{"compound": "TaWAu intermetallic", "system": "(100) surface slab, ≈8-Å-thick layer", "method": "HISS", "density of states within about 0.2 eV of the Fermi level [states/eV per atom]": 0.495}